Computed values

Y3Cu2Au4 (space group C2/m) was studied in DFT-r2SCAN, where its E_f equals -0.69 eV/atom.
Within DFT-r2SCAN, BiCuHfS4 (space group #74) is found to have a NN Cu–S separation of 2.31 angstrom, a NN Hf–S separation of 2.54 angstrom and a NN Bi–S separation of 2.77 angstrom.
BaSr2IrO5 (space group #71) was studied in r2SCAN shifted to the HSE06 gap, where its refractive index na at 589 nm equals 0.20, its index of refraction for b-polarized light (589 nm) equals 2.07 and its refractive index along the c axis at 589 nm equals 2.15.
Within r2SCAN+rVV10 shifted to the HSE06 gap, C14H6CoKN2O8 (space group #88) is found to have a direct-transition absorption onset at α = 1 × 10⁴ cm⁻¹ of 4.63 eV, a calculated absorption threshold measured from the band-gap energy of 0.07 eV, a direct-transition absorption onset at α = 10 × 10⁴ cm⁻¹ of 4.80 eV, a direct-transition absorption coefficient α(589 nm) of 0.00 per μm and an ideal solar cell efficiency for a 0.5 μm thick absorber with direct absorption only of 0.0 %.
Within DFT-r2SCAN, Ti8ON3 (space group #12) is found to have a real part of the dielectric function at 633 nm of 4.2 and a dielectric loss factor ε″ at 633 nm wavelength of 20.
K2CdSi (space group #63) was studied in r2SCAN shifted to the HSE06 gap, where its refractive index na at 589 nm equals 3.41, its index of refraction for b-polarized light (589 nm) equals 4.64 and its refractive index along the c axis at 589 nm equals 4.80.
Within r2SCAN+U, Mg2CoWO6 (space group P21/c) is found to have an electron effective mass at 23° from the normal to the bc plane of 3.0 mₑ, an electron effective mass along b of 3.4 mₑ and an effective mass mn* for electrons 4° away from [10−1] of 10 mₑ.
Fr2AsCl5 (space group #107) was studied in r2SCAN+rVV10, where its volume per atom equals 34.9 Å3/atom.